DFT results

1. orthorhombic Al3PtWTi in Amm2: r²SCAN density of states within about 0.2 eV of the Fermi level 0.332 states/eV per atom
2. trigonal AlIn2P2As in P-3m1: r²SCAN density of states within about 0.2 eV of the Fermi level 0.404 states/eV per atom, shear modulus (Hill average) 36.25 GPa, Young's modulus (Hill average) 95.45 GPa, elastic constant C11 136.2 GPa, elastic constant C12 62.54 GPa, elastic constant C13 62.45 GPa
3. α-IrV: LDA (remark: doubtful: the average over energy may be far from the value at the Fermi level itself, and can even change the other way) density of states within about 0.2 eV of the Fermi level 0.661 states/eV per atom
4. L12 titanium trialuminide, +1% (001) biaxial strain, out-of-plane dimension fixed: HSE03 density of states within about 0.2 eV of the Fermi level 0.530 states/eV per atom, mean Fermi velocity 5.541 10⁵ m/s, energy relative to the unstrained cell 2.458 meV/atom, mean in-plane stress, positive in tension 2.549 GPa
5. tetragonal Al4FeTi3 in P4/mmm: MS-B86bl density of states within about 0.2 eV of the Fermi level 0.792 states/eV per atom
6. rhombohedral GaSrB2O6 in R-3, ε_biax = -1% in the (0001) plane: r2SCAN+D4 density of states within about 0.2 eV of the Fermi level 0.683 states/eV per atom, energy relative to the unstrained cell 1.380 meV/atom, mean in-plane stress, positive in tension -2.027 GPa
7. Zr3PdAl3Ge2 in P-62m: GGA-PBEsol density of states within about 0.2 eV of the Fermi level 0.706 states/eV per atom, shear modulus (Hill average) 50.34 GPa, Young's modulus (Hill average) 134.1 GPa, elastic constant C11 171.7 GPa, elastic constant C12 104.6 GPa, elastic constant C13 112.1 GPa
8. hexagonal GaCuBa in P-6m2: GGA-PBEsol density of states within about 0.2 eV of the Fermi level 0.869 states/eV per atom, mean Fermi velocity 3.825 10⁵ m/s, Drude plasma energy (mean over directions) 4.471 eV, Drude plasma energy (in the basal plane) 4.529 eV, Drude plasma energy (along c) 4.355 eV, resistivity times mean free path, ρλ (mean over directions) 13.92 10⁻¹⁶ Ω m²
9. cubic GaPdRhMg in F-43m: HSE density of states within about 0.2 eV of the Fermi level 0.297 states/eV per atom, mean Fermi velocity 6.762 10⁵ m/s
10. HfAgZnIn in P4mm: HSE density of states within about 0.2 eV of the Fermi level 0.367 states/eV per atom, mean Fermi velocity 6.584 10⁵ m/s, shear modulus (Hill average) 43.53 GPa, Young's modulus (Hill average) 113.3 GPa, elastic constant C11 146.6 GPa, elastic constant C12 68.93 GPa
11. hexagonal WNbSe2Te2 in P-6m2: rVV10 density of states within about 0.2 eV of the Fermi level 0.763 states/eV per atom
12. rhombohedral LaFeO3 in R-3c, +1.2% biaxial strain in the (0001) plane: PBEsol+SOC density of states within about 0.2 eV of the Fermi level 0.558 states/eV per atom, largest spin moment on one atom 3.269 μB, largest orbital moment on one atom, in size 0.057 μB; vs expt.: unstrained LaFeO3 (Pnma): ordered moment = 4.6 μB (for Fe)
13. orthorhombic Mn2V3TaTi4 in Amm2, under uniaxial strain of +2% in the [100] direction: GGA-PBEsol density of states within about 0.2 eV of the Fermi level 1.494 states/eV per atom
14. tetragonal Mo2NbHf in P4/mmm: WC density of states within about 0.2 eV of the Fermi level 1.108 states/eV per atom, mean Fermi velocity 4.725 10⁵ m/s
15. cubic CoMn in Pm-3m, ε_biax = +3.6% in the (110) plane: r2SCAN+SOC density of states within about 0.2 eV of the Fermi level 0.825 states/eV per atom, largest spin moment on one atom 3.182 μB, largest orbital moment on one atom, in size 0.020 μB
16. orthorhombic PdPtRhSc in Pmmm: HSEsol+SOC density of states within about 0.2 eV of the Fermi level 0.722 states/eV per atom, mean Fermi velocity 4.636 10⁵ m/s
17. rhombohedral ZnCdMg2Te4 in R3m: r²SCAN density of states within about 0.2 eV of the Fermi level 0.242 states/eV per atom
18. ScSnTe in P4/nmm, +1% biaxial strain in the (001) plane: GGA-PBEsol density of states within about 0.2 eV of the Fermi level 0.530 states/eV per atom, energy relative to the unstrained cell 2.338 meV/atom, mean in-plane stress, positive in tension 1.433 GPa
19. trigonal VRuZr2N4 in P3m1, using the Zr2NbVN4 cell parameters: HISS density of states within about 0.2 eV of the Fermi level 0.461 states/eV per atom
20. monoclinic CdZn2CoMg2 in C2/m: HSE density of states within about 0.2 eV of the Fermi level 0.269 states/eV per atom, spin polarisation near the Fermi level -17.70 %, largest spin moment on one atom 1.972 μB
21. rhombohedral AlCuMo3Nb3 in R3: r²SCAN density of states within about 0.2 eV of the Fermi level 1.026 states/eV per atom
22. cubic AgAuNi2 in Fm-3m, using the Ni2AuSn cell parameters: HSE density of states within about 0.2 eV of the Fermi level 0.787 states/eV per atom, spin polarisation near the Fermi level -69.69 %, largest spin moment on one atom 0.883 μB
23. cubic InAuIrZr in F-43m: TM density of states within about 0.2 eV of the Fermi level 0.622 states/eV per atom, mean Fermi velocity 4.661 10⁵ m/s
24. Ba2PtSi in R3m: GGA-PBEsol density of states within about 0.2 eV of the Fermi level 0.753 states/eV per atom, mean Fermi velocity 2.791 10⁵ m/s, shear modulus (Hill average) 6.66 GPa, Young's modulus (Hill average) 17.71 GPa, elastic constant C11 51.00 GPa, elastic constant C12 20.74 GPa